Simulation summary

| crystal | symmetry | case | method | remark | result | experimental value |
|---|---|---|---|---|---|---|
| Co10Rh5Ni | Pm | - | PET-OMat-S (machine-learned potential) | without LO-TO splitting | highest optical phonon frequency at Γ 267 1/cm | - |
| tetragonal CdSeSnTe | P4/mmm, No. 123 | - | DFT (PBEsol) | - | density 6.872 g/cm^3; ⟨d$_{NN}$⟩ 2.956 angstrom; lattice parameter a 4.181 angstrom; unit cell dimension c 6.051 angstrom; average distance from the Cd site to its 6 nearest neighbors 2.979 angstrom | - |
| Cd6SSe5 | R3 | - | optB88-vdW | - | mean atomic volume 29 Å3/atom | - |
| wurtzite OZn | P6$_3$mc, No. 186 | - | GW (G0W0@PBEsol) | - | calculated bandgap energy 1.9 eV | band gap 3.3 eV (hexagonal) |
| hexagonal close-packed Tl | - | -1% (0001) biaxial strain | PET-OMAD-S (machine-learned potential) | without LO-TO splitting | highest optical phonon frequency at Γ 79 1/cm | - |
| monoclinic AgCdIrSn | P2$_1$, No. 4 | +0.8% (100) biaxial strain | PET-OMAD-S (machine-learned potential) | - | ΔE vs. the undeformed cell 1.285 meV/atom; average in-plane stress (tensile positive) 1.361 GPa | - |
| bulk Janus 3R-MoSSe | - | - | DFT-LDA | - | mean atomic volume 18 Å3/atom | - |
| tetragonal ordered Hg$_{0.5}$Zn$_{0.5}$SnO$_2$ | P4/nmm, No. 129 | - | PBE+D3(BJ) | - | density of electronic states g(E) within roughly 0.4 eV on either side of the Fermi level 0.205 states/eV per atom | - |